First-principles data

Compound; Space group; Case; Functional; Remark; Result
BaCu₂SnS₄ (copper barium tin sulfide); P3₁21; electrons as charge carriers; r2SCAN + SOC; The undoped crystal's own electrons and holes change the coefficient by 10 μV/K or more up to 10¹⁸ per cm³ at 900 K, and the second set's often at heavier doping and lower temperature too. Those values hang on the gap, and on giving electrons and holes the same relaxation time. r2SCAN usually makes a gap too narrow. HSE06 gives these bands a gap of 1.60 eV; "Seebeck coefficient at 600 K (doping 1e+18 per cm³) -364 μV/K; Seebeck coefficient at 600 K (doping 1e+19 per cm³) -181 μV/K; Seebeck coefficient at 600 K (doping 1e+20 per cm³) -59 μV/K"
Th(TeO3)2; P21/c; -; r2SCAN meta-GGA; -; "strongest infrared line 608 cm-1; strongest infrared line's intensity 1382 km/mol; total infrared intensity 7780 km/mol; highest polar longitudinal frequency 802 cm-1"